First-principles data

Formula; Case; Functional; Remark; Result
reaction Ru(dmbd)(CO)3* → Ru(dmbd)(CO)2* + CO* on Ru(0001); dmbd: 2,3-dimethylbutadiene; harmonic transition-state theory on RPBE//rev-vdW-DF2; -; "log10 of the backward rate constant in s⁻¹ (300 °C, per site at unit coverages) 3.6; log10 of the reaction probability per collision from the gas (300 °C) -0.1"
the reaction Mo(PF3)5* → Mo(PF3)4* + PF3* on Mo(110); -; harmonic transition-state theory on RPBE//rev-vdW-DF2; "only an estimate, as no saddle converged; a reactant or product has no intact minimum"; log10 of the backward rate constant in s⁻¹ (300 °C, per site at unit coverages) -0.9
the reaction MoOCl2* → MoCl2* + O* on Si-terminated hexagonal MoSi2(10-11); -; harmonic transition-state theory on RPBE//rev-vdW-DF2; a bond is so stretched that an adsorbate may be little more than its pieces; log10 of the backward rate constant in s⁻¹ (300 °C, per site at unit coverages) 4.3
SiIOC(CH3)(CHC(CH3)(O))* → acac* + SiI* on Co/Si-terminated CoSi(100); acac: acetylacetonate; harmonic transition-state theory on rev-vdW-DF2; "this method missed its lab check on barriers; the saddle has no imaginary mode on a rigid slab; close to its periodic image, so may depend on the cell's size; the barrier may be too low, as DFT didn't follow the whole path"; log10 of the backward rate constant in s⁻¹ (300 °C, per site at unit coverages) 6.4
the reaction AlClI* → AlI* + Cl* on Al-terminated Al3Ta(110); -; harmonic transition-state theory on rev-vdW-DF2; "this method missed its lab check on barriers; the surface itself rearranges"; log10 of the backward rate constant in s⁻¹ (300 °C, per site at unit coverages) 12.3
reaction Cu(acac)2* + H* → Cu(acac)* + Hacac* on Al-terminated θ-CuAl2(001); Hacac: acetylacetone (enol), acac: acetylacetonate; harmonic transition-state theory on rev-vdW-DF2; "this method missed its lab check on barriers; the surface itself rearranges; the barrier may be far too high, as the path may not begin at the reactant's lowest pose"; log10 of the backward rate constant in s⁻¹ (300 °C, per site at unit coverages) -8.0
the reaction CHCCCHCHC* → CHCHCCCH* + C* on Ni/Si-terminated NiSi(111); -; harmonic transition-state theory on optB88-vdW//rev-vdW-DF2; "the same calculation in rev-vdW-DF2 missed its lab check on barriers; the surface itself rearranges"; log10 of the backward rate constant in s⁻¹ (300 °C, per site at unit coverages) 1.9
bond scission of adsorbed Ru(CH3)Cl3 that gives RuCl3* and CH3* on the Al-terminated (100) surface of RuAl; -; harmonic transition-state theory on optB88-vdW//rev-vdW-DF2; "the same calculation in rev-vdW-DF2 missed its lab check on barriers; a bond is so stretched that an adsorbate may be little more than its pieces; further bonds break past the saddle"; log10 of the backward rate constant in s⁻¹ (300 °C, per site at unit coverages) 3.4
reaction IrCp(CO)2* + O* → Ir(cyclo[CCHCHCHCH])(CO)2* + OH* on Ir(211); -; harmonic transition-state theory on RPBE//rev-vdW-DF2; -; log10 of the backward rate constant in s⁻¹ (300 °C, per site at unit coverages) -12.2
W(110) surface reaction step Al(CH3)2(s) + WF6(s) → Al(CH3)2F(s) + WF5(s), with (s) denoting an adsorbed surface species; -; harmonic transition-state theory on RPBE//rev-vdW-DF2; "a bond is so stretched that an adsorbate may be little more than its pieces; only an estimate, as no saddle converged"; log10 of the backward rate constant in s⁻¹ (300 °C, per site at unit coverages) -7.6
reaction Mo((CH3)3CN)* → Mo(CH3C(CH2)(CH3)N)* + H* on Mo/N-terminated β-Mo2N(001); -; harmonic transition-state theory on RPBE//rev-vdW-DF2; -; log10 of the backward rate constant in s⁻¹ (300 °C, per site at unit coverages) 5.9
SiCl2N(C(CH3)(NCH3))(CH3)* + Cl* formation from SiCl3N(C(CH3)(NCH3))(CH3)* on (100)-oriented, nickel-terminated δ-Ni2Si (axes chosen so that b < a < c); -; harmonic transition-state theory on rev-vdW-DF2; "this method missed its lab check on barriers; DFT didn't follow the whole path"; "log10 of the backward rate constant in s⁻¹ (300 °C, per site at unit coverages) -3.9; log10 of the reaction probability per collision from the gas (300 °C) 0.0"
surface reaction Ta(NH2)Cl4(ads) → Ta(HCl)(NH)Cl3(ads) on N-terminated ε-TaN(10-11); -; harmonic transition-state theory on optB88-vdW//rev-vdW-DF2; "the same calculation in rev-vdW-DF2 missed its lab check on barriers; the barrier may be far too high, as the path may not begin at the reactant's lowest pose"; log10 of the backward rate constant in s⁻¹ (300 °C) 9.6
the reaction CH3NH* → CH2NH* + H* on Si-terminated TaSi2(10-12); -; harmonic transition-state theory on optB88-vdW//rev-vdW-DF2; "the same calculation in rev-vdW-DF2 missed its lab check on barriers; the surface itself rearranges"; log10 of the backward rate constant in s⁻¹ (300 °C, per site at unit coverages) 2.1
surface step cyclo[CH(SiCl3)CHCHCHCH]* → (Cp)* + SiCl3* on the Si-terminated C54-TiSi2(111) surface; -; harmonic transition-state theory on r2SCAN+rVV10//rev-vdW-DF2; "the same calculation in rev-vdW-DF2 missed its lab check on barriers; the surface itself rearranges; a lower path, on which other bonds change too, may exist"; log10 of the backward rate constant in s⁻¹ (300 °C, per site at unit coverages) -3.1
*Si2H6 → *SiH3SiH2 + *H on the Co/Si-terminated CoSi2(110) facet; -; harmonic transition-state theory on optB88-vdW//rev-vdW-DF2; "the same calculation in rev-vdW-DF2 missed its lab check on barriers; a bond is so stretched that an adsorbate may be little more than its pieces; it probably has a faster way to split; no saddle was found on the path; a reactant or product has no intact minimum; further bonds break past the saddle"; log10 of the backward rate constant in s⁻¹ (300 °C, per site at unit coverages) 2.4